Simulation summary

At the r²SCAN level, orthoferrite YbFeO3 (space group Pnma) (remark: the magnetic order is undecided) shows a magnetic moment per atom of 0.00 Bohr magnetons per atom. In experiments on YbFeO3 (Pnma), the saturation moment per atom is 0.009 μB (orthoferrite, in a saturating field, weak ferromagnetic moment of canted antiferromagnet).
At the HSE06 level, La2O12Re4Sr (space group Pmm2) shows a magnetic moment per atom of 0.00 Bohr magnetons per atom.
According to r²SCAN, double perovskite MnNaNdO6W has a V/N of 12.2 Å³ per atom.
At the r2SCAN+rVV10 level, F2NbTe (space group Cmcm) shows a formation energy of -2.13 eV/atom.
According to r²SCAN, C3TiV2 (space group C2/m) has a bulk modulus K of 302 GPa.
At the r²SCAN level, the (112) surface of Mn6AlSb (space group P4/mmm) shows a specific surface energy of 1.21 J/m².
According to r²SCAN, BeH7KOs (space group C2) has a magnetic moment per atom of 0.00 Bohr magnetons per atom.
At the r²SCAN level, Ge2O6Te (space group P-31m) shows a ρ of 6.22 g/cm^3, a decomposition energy ΔE_d (compound minus competing phases) of 114 meV atom⁻¹ and a cohesive energy (E_coh) of 4.46 eV/atom.